Calculated properties

formula	system	theory	remark	oxygen-17 quadrupolar coupling C_Q [MHz]	EFG asymmetry parameter η
amorphous InGaZnO4 of low density (5.24 g/cm³)	O atom (bonded to 2 In and 1 Zn; to 3 In without the defect; 2.59 Å from the defect) at an O vacancy holding one H (charge +1; as H on metal; the missing O was bonded to 1 In and 2 Zn; nearest metals In at 1.9 Å, Zn at 2.2 Å, Zn at 2.3 Å, Zn at 3.3 Å and In at 4.1 Å)	r2SCAN	such values missed their lab check; a learned potential made the glass; includes a lasting rearrangement of the glass	6.14	0.53